formula & symmetry & system & functional & remark & result \\
\hline
amorphous In-Ga-Zn oxide (In:Ga:Zn = 2:1:1) & - & H atom (of a hydroxyl; nearest O at 0.986 and 1.89 Å; its O has In at 2.17 Å (which has 5 O), In at 2.29 Å (6 O), In at 2.37 Å (6 O)) at interstitial H (charge +1; as a hydroxyl; nearest metals In at 2.5 Å, Ga at 2.7 Å, In at 2.7 Å, In at 2.8 Å and In at 3.1 Å) & HSE06 on r2SCAN geometries & such values missed their lab check, which had only other elements; a learned potential made the glass & ²H quadrupole coupling constant C_Q 0.234 MHz; asymmetry η$_Q$ of the quadrupole coupling tensor 0.06 \\
amorphous In-Ga-Zn oxide (In:Ga:Zn = 1:3:2) & - & O atom (bonded to 2 In and 1 Ga; 3.89 Å from the defect) at an O vacancy (charge 0; the missing O was bonded to 1 In and 2 Ga; nearest metals Ga at 1.5 Å, Ga at 1.6 Å, In at 2.7 Å, Zn at 3.3 Å and In at 3.5 Å) & HSE06 on r2SCAN geometries & such values missed their lab check; a learned potential made the glass & C_Q (e²qQ/h) of ¹⁷O 5.93 MHz \\
aqueous oxidation of the Si-Si bond of SiH(OSiH3)2-SiH3 (a cluster model of silicon's native oxide) by HO2⁻ & - & 1 M etchant, +3 explicit H2O, multi-step oxidation & PBE0-D3(BJ)/SMD//B3LYP-D4 & this method missed its lab check; no saddle was found, so a constrained structure stands in for it; in ωB97M-V/SMD it lies below a neighboring minimum, so is no barrier from that side & activation free energy from the separated reactants to the first transition state (Si–O bond formation) at 25 °C 23.9 kJ/mol \\
gaseous WO2S & - & name: dioxosulfidotungsten & ωB97M-V without VV10//ωB97X-D3(BJ) & not checked against measurements & mean static electronic polarizability volume α′ 9.81 Å3 \\
V–Zr pair (neutral atoms, isolated) & - & lowest state found, impact parameter b = 0, vs. E$_{cm}$ & scalar-relativistic PBE0 & not checked against measurements & turning-point distance for a collision energy of 1 eV 1.629 Å; turning-point distance for a collision energy of 3 eV 1.559 Å; turning-point distance for a collision energy of 10 eV 1.423 Å; turning-point distance for a collision energy of 30 eV 1.245 Å; turning-point distance for a collision energy of 100 eV 1.015 Å; turning-point distance for a collision energy of 300 eV 0.802 Å \\
C–Ti pair (neutral atoms, isolated) & - & putative electronic ground state & scalar-relativistic r2SCAN & - & excitation energy from the lowest to the next electron configuration found at 1.2 Å 0.80 eV; excitation energy from the lowest to the next electron configuration found at 1.3 Å 0.64 eV; excitation energy from the lowest to the next electron configuration found at 1.4 Å 0.38 eV \\
reaction Ru(cymene)(chd)* → Ru(cyclo[C(CH(CH3)2)CHCHC(CH2)CHCH])(chd)* + H* on Ru(0001) precovered with 3.8 NH per nm² & - & 1.59 nm² cell, chd: 1,3-cyclohexadiene, cymene: p-cymene & harmonic transition-state theory on RPBE//rev-vdW-DF2 & any barrier to entering the layer is left out; may be too fast, as any rise to the separated fragments isn't counted & log10(s$_r$) at 300 °C, with s$_r$ the reactive sticking coefficient without blocking by the layer -25.1 \\
first transition state in the aqueous cleavage of the Si-O bond of Si(OH)2-O in the ring Si(OH)2O(Si(OH)2O)2 (a cluster model of strained SiO2) by HF with H3O⁺ & - & 3 further explicit waters, etchant at 1 mol/L, its parts already together, associative path; at this point: Si-F forms and H transfer & ωB97M-V/SMD//B3LYP-D4 & - & Si-O Wiberg bond order (bond to the leaving group) 0.63; q$_{IAO}$(central Si) 1.93 e; net atomic charge of the leaving O from IAO population analysis -1.03 e; Wiberg bond order of the Si–F bond being formed 0.22 \\
the reaction CH2CHCHCH2* + O* → CH2CHCCH2* + OH* on Rh(211) & - & - & harmonic transition-state theory on optB88-vdW//rev-vdW-DF2 & the same calculation in rev-vdW-DF2 missed its lab check on barriers & log₁₀(k$_1$/s⁻¹), forward step, per site with θ = 1 for each adsorbed reactant, T = 200 °C -4.8; log₁₀(k$_1$/s⁻¹), forward step, per site with θ = 1 for each adsorbed reactant, T = 300 °C -1.9; log₁₀(k$_1$/s⁻¹), forward step, per site with θ = 1 for each adsorbed reactant, T = 400 °C 0.2; log10(k$_{rev}$/s⁻¹) at 300 °C, per site at unit coverages 1.8 \\
gas-phase abstraction pathway from TiCl$_4$ + SiCl$_3$ to TiCl$_3$ + SiCl$_4$ & - & - & transition-state theory with Eckart tunneling on PBE0-D3(BJ)//ωB97X-D3(BJ) & not checked against measurements; overstated, as the saddle lies below the reactants & common logarithm of the high-pressure limiting rate coefficient in cm³ molecule⁻¹ s⁻¹ at 100 °C -14.2; common logarithm of the high-pressure limiting rate coefficient in cm³ molecule⁻¹ s⁻¹ at 200 °C -14.4; common logarithm of the high-pressure limiting rate coefficient in cm³ molecule⁻¹ s⁻¹ at 300 °C -14.5; common logarithm of the high-pressure limiting rate coefficient in cm³ molecule⁻¹ s⁻¹ at 400 °C -14.6 \\
Hf$_{0.5}$Zr$_{0.5}$O$_2$ (polar orthorhombic, No. 29) doped with Ta on 3.12% of cation sites and N on 1.56% of anion sites & - & zero external stress, one Zr$_{16}$Hf$_{15}$TaO$_{63}$N SQS supercell, one domain, index 1 for the long axis and 3 for the polar axis, pointing along P relative to fluorite & HSE & not checked against measurements & stiffness matrix element C44 95 GPa; stiffness matrix element C55 87 GPa; stiffness matrix element C66 128 GPa \\
bare C54-TiSi2(001) & - & tetrakis(dimethylamido)hafnium adsorbed on a full inhibitor layer of butanal (bound by butanal → C4H7O* + H*; 3.8 per nm²), less one molecule per cell,, 1.57 nm² cell & rev-vdW-DF2//r2SCAN+rVV10 & not checked against measurements; the inhibitors move aside, over an unknown barrier; the slab has a lower form & non-dissociative adsorption energy (negative if bound) -0.90 eV \\
unmodified (10-10) surface of B4-type (wurtzite) ZnO & - & reaction Zn(hfac)2* + 2 H* (on O) → Zn vacancy holding 2 H + Zn(hfac)2(g) at a top Zn atom (originally bonded to 3 O), 1.34 nm^2 surface supercell & HSE06-D3(BJ)//r2SCAN+rVV10 & not checked against measurements; a state may be metastable; a structure isn't fully relaxed; crowded by its periodic images & E$_{des}$ of the etch product 3.10 eV \\
gas-phase reaction Si(CH3)2(N(CH3)2)2 + HOSiH2OSiH2OH → Si(CH3)2(N(CH3)2)(OSiH2OSiH2OH) + HN(CH3)2 & - & path: proton relay through the neighboring OH; second reactant: a molecular model of a pair of neighbouring silanols; surface modeled: silica & transition-state theory with Eckart tunneling on ωB97M-V//ωB97X-D3(BJ) & not checked against measurements; the direct proton transfer may be lower; a far lower saddle may exist & log₁₀ reaction probability per collision (100 °C, high-pressure limit) -19.7; log₁₀ reaction probability per collision (200 °C, high-pressure limit) -17.6; log₁₀ reaction probability per collision (300 °C, high-pressure limit) -16.2; log₁₀ reaction probability per collision (400 °C, high-pressure limit) -15.2 \\
gas-phase dissociation MeOCH2CH2OMe → CH3OCH2CH2OCH2 + H & - & parent molecule: 1,2-dimethoxyethane & ωB97M-V//ωB97X-D3(BJ) & not checked against measurements & BDE(0 K) 4.06 eV \\
orthorhombic NiSi & No. 62 & Si excess of 0.2 at.% & PBEsol + transition-state theory with r2SCAN vibrations & the same calculation in r2SCAN missed its lab check on diffusion in compounds; a lower path may exist & activation energy for net-transport (non-tracer) diffusion of whole formula units along the c axis at 300 °C 2.70 eV; log10 of the mass-transport (not tracer) diffusion coefficient of whole formula units in cm²/s at 100 °C along the c axis -37.7; log10 of the mass-transport (not tracer) diffusion coefficient of whole formula units in cm²/s at 300 °C along the c axis -25.1; log10 of the mass-transport (not tracer) diffusion coefficient of whole formula units in cm²/s at 400 °C along the c axis -21.5 \\
(-101)-oriented surface of P21/c monoclinic HfO$_2$ & - & with water at a chemical potential of -1.0 eV from a free molecule's energy at 0 K, lowest termination found & r2SCAN+rVV10 & not checked against measurements & water coverage 8.6 H2O per nm² \\
a-InGaZnO (In:Ga:Zn = 3:2:1) & - & O atom (neighbours Zn at 1.94 Å (which has 4 O), In at 2.09 Å (5 O), In at 2.10 Å (5 O)), pristine, quenched model 2 & r2SCAN ΔSCF & not checked against measurements; a learned potential made the glass & core-electron binding energy shift ΔCEBE of O 1s from the O mean in the defect-free film -0.37 eV \\
amorphous Al$_2$O$_3$ with 7.2 OH/nm² & - & reaction O-H* + HfCp2Me2 → O-Hf(C5H5)2Me* + CH4 (HfCp2Me2 = bis(cyclopentadienyl)dimethylhafnium), simulation cell cross-section 1.11 nm² & r2SCAN+rVV10 & this method missed its lab check on barriers; includes a surface proton's move; one patch of a glass that a learned potential made; the slab has a lower form & surface reaction barrier starting from the adsorbed state 0.28 eV \\
wurtzite ZnO with Mg on 41.7% of the cation sites & - & stress-free, one quasi-random Zn28Mg20O48 cell, uniform polarization reversal through the layered hexagonal structure & GGA-PBEsol & not checked against measurements & transition-state energy for polarization switching, relative to the initial polar state 46.2 meV per formula unit; energy of the switched state referenced to the as-built state, dopants staying on the same sites 0.0 meV per formula unit \\
random-alloy hcp Ti$_{0.833}$Al$_{0.167}$ with its (0001) plane slipped by half of 1/3[1-100] & - & no solute redistribution & r²SCAN & not checked against measurements; a lower, probably false magnetic state was set aside; this method probably overstates the magnetism & GSF energy 292 mJ/m² \\
reaction SiClI$_2$* → SiI$_2$* + Cl* on Ru/Si-terminated CsCl-type RuSi(110) & - & - & harmonic transition-state theory on rev-vdW-DF2 & this method missed its lab check on barriers; the saddle is mainly another motion than the bond's breaking & log10(k$_1$/s⁻¹), forward step, T = 200 °C 1.5; log10(k$_1$/s⁻¹), forward step, T = 300 °C 3.5; log10(k$_1$/s⁻¹), forward step, T = 400 °C 5.0; log10(k$_{rev}$/s⁻¹) at 300 °C, per site at unit coverages 10.1 \\
Mo(110)-(2×1) with 0.5 ML of O in threefold hollow sites & - & surface Mo atom (bonded to O and 10 Mo, and to N of the adsorbate; 1.1 Å below the adsorbate-free surface's top heavy atom; one of 2 alike) beside reacted HfCp(NMe2)3 (split into C9H17HfN2 (on Mo and O) and C2H6N (on Mo)), θ = 0.89 nm⁻² & r2SCAN on r2SCAN+rVV10 geometries & other products may be lower & ground-state q$_{Bader}$(Mo) 0.65 e; atoms-in-molecules (AIM) charge on Mo with the core vacancy present and its charge counted 0.20 e \\
4H-SiC & P63mc & S on C's site, on the hexagonal site of C, net spin 0 μB at charge +2 and 1 μB at charge +1 & HISS & such barriers missed their lab check, and real ones can be far lower & classical activation energy for hole capture at charge +1, from the CC diagram 1.78 eV \\
amorphous Si3N4 with 4.3 F and 4.3 NH per nm² & - & reaction F* + MoCl5 → Cl* + MoFCl4, 1.16 nm² cell & r2SCAN+rVV10 & this method missed its lab check on barriers; a lower path may exist; its edge-sharing tetrahedra may be unusually reactive; one patch of a glass that a learned potential made; the slab has a lower form & surface reaction barrier starting from the adsorbed state 1.52 eV; transition-state energy relative to the separated reactants 0.54 eV \\
amorphous SiO$_2$ with 4.1 OH/nm² & - & reaction SiMe(NMe2)3 → SiC7H21N3(H)* (in which the surface's O-H bond parts, with what it took from the surface in brackets; SiMe(NMe2)3 = tris(dimethylamino)(methyl)silane), 1.45 nm² supercell, gas pressure 10 Pa & transition-state theory on rev-vdW-DF2//r2SCAN+rVV10 & this method missed its lab check on sticking probabilities; one patch of a glass that a learned potential made; the reference surface relaxed to a lower form; the slab has a lower form & log10(k$_{rev}$/s⁻¹) at 250 °C 9.6 \\
Y in place of Hf at the 180° domain wall on (010) in polar orthorhombic (Pca21) HfO2 & - & with the tetragonal pattern reversed and the polar layers in register, which is locally Pbca, charge -1, defect at (0, 0, 0) of the non-polar parent's cell, one defect per 53 Å² of wall, wall moving with oxygen crossing the cation plane & LDA on r2SCAN+rVV10 geometries & not checked against measurements & barrier to domain-wall motion in the defect-free reference, same wall area 0.840 eV \\
the reaction PF* → F* + P* on Co/Si-terminated CoSi(100) & - & - & optB88-vdW//rev-vdW-DF2 & not checked against measurements & reaction energy E$_{rxn}$, non-interacting separate adsorbates -1.00 eV \\
amorphous InGaZnO4 of low density (4.75 g/cm³) & - & In atom (with a share of the trapped electrons; neighbours O at 2.15, 2.22, 2.23 and 2.23 Å; nearest metal Ga at 2.71 Å; 5.23 Å from the defect) at an O vacancy holding one H (charge -1; as H on metal; the missing O was bonded to 2 Ga and 1 Zn; nearest metals Zn at 1.7 Å, Ga at 1.7 Å, Ga at 2.9 Å, Ga at 3.5 Å and In at 3.8 Å) & r²SCAN & not checked against measurements; a learned potential made the glass; metals trap two of the electrons, and in HSE06 such forms are almost never as stable as charge +1; without the cell's charged background, about 0.2 eV higher per unit of positive charge; with the core hole its sign may differ & initial-state contribution to the In 1s binding energy shift from the average over In atoms in the defect-free film -0.03 eV; initial-state In 1s core-level binding energy shift relative to the same atom in the defect-free structure -0.20 eV \\
the gas-phase dissociative electron attachment e⁻ + NbO(NH2)2 → Nb(NH2)2⁻ + O & - & - & CCSD(T)//ωB97X-D3(BJ) & not checked against measurements; some of this molecule's thresholds have a large triples correction; spin-contaminated & reaction threshold energy from thermochemistry at 0 K 7.45 eV \\
the gas-phase reaction HN(CH3)2 + cyclo[OSiH2OSiH2] → CH3N(CH3)SiH2OSiH2OH & - & second reactant: a molecular model of a siloxane ring of two Si; surface modeled: silica & transition-state theory with Eckart tunneling on CCSD(T)//ωB97X-D3(BJ) & not checked against measurements; overstated, as the saddle lies below the reactants & common logarithm of the high-pressure limiting rate coefficient in cm³ molecule⁻¹ s⁻¹ at 100 °C -15.5; common logarithm of the high-pressure limiting rate coefficient in cm³ molecule⁻¹ s⁻¹ at 200 °C -15.2; common logarithm of the high-pressure limiting rate coefficient in cm³ molecule⁻¹ s⁻¹ at 300 °C -15.0; common logarithm of the high-pressure limiting rate coefficient in cm³ molecule⁻¹ s⁻¹ at 400 °C -14.9 \\
magnesium at the Σ17 (410)[001] symmetric tilt boundary in face-centered cubic copper & - & area per solute atom of 0.79 nm² & r²SCAN & this method missed its lab check & E$_{seg}$ at the most favorable segregation site, relative to a substitutional site in bulk Cu (negative if bound) -0.99 eV \\